First-principles data

gas-phase protolytic ligand exchange between ZrF4 and (CH3)3CNH2 forming Zr((CH3)3CNH)F3 and HF
functional: CCSD(T)//ωB97X-D3(BJ)
remark: the same calculation in ωB97M-V missed its lab check on transition metals' reaction enthalpies
enthalpy of reaction at 298 K: 88.7 kJ/mol

NbBr5* dissociation into NbBr4* and Br* on Si-terminated NbSi2(10-12) with 7.8 preadsorbed Cl atoms per nm², surface cell area 1.53 nm²
functional: harmonic transition-state theory on r2SCAN+rVV10//rev-vdW-DF2
remark: the same calculation in rev-vdW-DF2 missed its lab check on clean surfaces' barriers; the layer has a lower arrangement that the search missed; the surface itself rearranges; the layer rearranges into a higher form than its reference, and a lower one may exist; any barrier to entering the layer is left out; may be too fast, as any rise to the separated fragments isn't counted
log10 of the reactive sticking coefficient at 300 °C, neglecting site blocking by the layer: -3.3

AlN, S substituting for N complexed with Li substituting for Al (S_{N}–Li_{Al}), charge -1, atom: Al with 3 N at 1.86 to 1.87 Å and 1 S at 2.18 Å, 2.2 Å from the defect
functional: PBEsol ΔSCF on r2SCAN geometries
remark: such values missed their lab check, which had only other elements
Al 2p BE shift vs. pristine crystal: -0.34 eV

GaN, native N interstitial complexed with Fe substituting for Ga (N_{i}–Fe_{Ga}), charge +1, spin 5/2, about C1 symmetry, nucleus: N with 1 N at 1.25 Å, 2 Ga at 2.01 to 2.09 Å and 1 Fe at 2.03 Å, part of the defect, 2.03 Å from the atom with the most spin
functional: DFT-HSE06
remark: a state with opposed spins is lower; not HSE06's ground state
¹⁴N isotropic hyperfine coupling constant: 2.33 MHz
dipolar hyperfine coupling T of ¹⁴N (A∥ = A_iso + 2T): 3.84 MHz
quadrupolar coupling constant C_Q for nitrogen-14: -1.11 MHz
quadrupole asymmetry parameter: 0.80
net spin within the atom's Voronoi cell: 0.112 electrons
integrated s spin density inside the atomic PAW sphere: 0.004 electrons

clean amorphous Al2O3, F atom (in F5W; bonded to W; one of 3 alike) of reacted WF6 (split into F5W (on Al and O) and F (on Al)), coverage 0.90 × 10¹⁴ cm⁻²
functional: HSE06 ΔSCF on r2SCAN+rVV10 geometries
remark: its lab check passed, but had no case like this; one small patch, and a learned potential made the glass; other products may be lower; less sure, as electrons probably drifted into a level that the hole pulls down
binding energy E_b of the fluorine 1s level with respect to the vacuum level of the surface without adsorbates (calibrated to one measured line): 692.05 eV

Al–N bond breaking mediated by two HF in the AlN model compound Al(OH)2(H2O)-NHAl(OH)2(H2O) in water, 3 additional explicit water molecules, 1 M preassociated etchant, incoming ligand binds to the metal first
functional: ωB97M-V/SMD//B3LYP-D4
remark: this method missed its lab check; includes the metal's uptake of water; the metal may hold too few waters; forms with a further bridge, which can be much lower, were left out
relative Gibbs energy of the pre-reactive complex (25 °C, separated reactants as zero): -39.4 kJ/mol
free energy of the Al–F bond-forming transition state TS1 relative to the isolated reactants at 25 °C: -21.2 kJ/mol
free energy of intermediate 1 (bond not yet cleaved, new ligand other than water bound to the metal) at 25 °C with respect to the separated reactants: -80.5 kJ/mol
relative free energy of TS2 at 25 °C (Al-F bond formation, separated reactants taken as zero): -49.2 kJ/mol

carbon on the oxygen site with added hydrogen near the interface of a-HfO2 on a-InGa3Zn2O8, 0.1 Å into the a-HfO2 from interface 1
functional: DFT-HSE06
remark: one site in one model; not checked against measurements
H binding energy at fixed charge state q = -1 (free-atom reference, positive = bound): 3.86 eV

GeS2 in the amorphous state, one N2 molecule
functional: PBE0-D3(BJ) on r2SCAN+rVV10 geometries
remark: not checked against measurements; a learned potential made the glass
incorporation energy at the lowest-energy site (relative to the isolated gas species, negative if bound, median of 5 supercells): -0.22 eV